First-principles data

OFR2 predicts that LaFeCN in P4/nmm (at a pressure of 10 GPa) has an electronic density of states near the Fermi level (within about 0.2 eV) of 0.379 states/eV per atom.
DFT-LDA gives RuPt2NiAl4 in Cmmm (+2% biaxial strain in the (010) plane) an electronic density of states near the Fermi level (within about 0.2 eV) of 0.458 states/eV per atom.
hybrid DFT (HSE06) gives ordered In0.75Al0.25P in R-3m (at a pressure of 6 GPa) (remark: doubtful: the k-mesh, or the interpolation on it, may be too coarse) an electronic density of states near the Fermi level (within about 0.2 eV) of 0.307 states/eV per atom.
DFT (PBEsol) gives LiMnSb in P4/nmm (remark: not the ground state) an electronic density of states near the Fermi level (within about 0.2 eV) of 0.694 states/eV per atom, a DOS spin polarization near E_F of -24.82 %, a maximum atom-resolved spin moment of 3.570 μB, a magnetocrystalline anisotropy energy (positive for an easy axis) of 0.041 meV per atom, a MAE density (easy axis if positive) of 0.316 MJ/m³ and an orbital part of the moment on the most strongly magnetic element of 0.048 μB.
DFT (PBEsol) predicts that Ni3AuCu2In2 in Amm2 has an electronic density of states near the Fermi level (within about 0.2 eV) of 0.505 states/eV per atom.
DFT (r2SCAN) predicts that ZnRhTe in F-43m ((110) biaxial strain, ε = +1.2%) (remark: doubtful: the differences between the cells may be largely numerical noise or rounding) has an electronic density of states near the Fermi level (within about 0.2 eV) of 0.448 states/eV per atom.
SCAN gives HfAg4Zn in F-43m an electronic density of states near the Fermi level (within about 0.2 eV) of 0.271 states/eV per atom.
DFT (r2SCAN) gives ordered NbMn2Ge0.5Si0.5 in P4/mmm (remark: doubtful: it relaxed to a cell whose proportions differ from the given one's by over 8%) an electronic density of states near the Fermi level (within about 0.2 eV) of 0.447 states/eV per atom, a DOS spin polarization near E_F of -16.03 %, a VRH shear modulus G of 51.82 GPa, an aggregate Young's modulus Y (VRH) of 133.0 GPa, an elastic constant C11 of 168.4 GPa and an elastic constant C12 of 71.81 GPa.
DFT (PBEsol) gives Zr3Ru3Ge2Si in P-62m an electronic density of states near the Fermi level (within about 0.2 eV) of 0.455 states/eV per atom.
HISS gives SrMg2Au2Al2 in R-3m an electronic density of states near the Fermi level (within about 0.2 eV) of 0.424 states/eV per atom.
DFT (PBEsol) predicts that ordered Sb0.5P0.5As2Al2 in R3m has an electronic density of states near the Fermi level (within about 0.2 eV) of 0.329 states/eV per atom.
DFT (PBEsol) gives Sc3CoPb3Ge2 in P-62m (cell parameters taken from Sc3CoGa3Ge2) an electronic density of states near the Fermi level (within about 0.2 eV) of 0.570 states/eV per atom, an elastic constant C11 of 208.8 GPa, an elastic constant C12 of 339.3 GPa, an elastic constant C13 of 131.9 GPa, an elastic constant C33 of 244.2 GPa and an elastic constant C44 of 48.94 GPa.
DFT-LDA gives AgGaSTe in P3m1 an electronic density of states near the Fermi level (within about 0.2 eV) of 0.606 states/eV per atom.
DFT-LDA gives Co3PtGe4 in C2/m (on the lattice of Co3NiGe4) an electronic density of states near the Fermi level (within about 0.2 eV) of 0.467 states/eV per atom.
DFT (r2SCAN) predicts that TiTaFeCo in F-43m has an electronic density of states near the Fermi level (within about 0.2 eV) of 0.601 states/eV per atom, a mean carrier speed at the Fermi energy of 3.356 10⁵ m/s, a DOS spin polarization near E_F of 61.71 %, a VRH shear modulus G of 85.79 GPa, an aggregate Young's modulus Y (VRH) of 222.8 GPa and an elastic constant C11 of 307.4 GPa.
DFT (PBEsol) gives ScInTe2 in R-3m an electronic density of states near the Fermi level (within about 0.2 eV) of 0.229 states/eV per atom, a mean carrier speed at the Fermi energy of 3.138 10⁵ m/s, a VRH shear modulus G of 24.66 GPa, an aggregate Young's modulus Y (VRH) of 60.77 GPa, an elastic constant C11 of 67.64 GPa and an elastic constant C12 of 18.04 GPa.